Computed values

rVV10 predicts that Bi3AsSe3Te3 (R3m) has a computed direct band gap of 0.167 eV.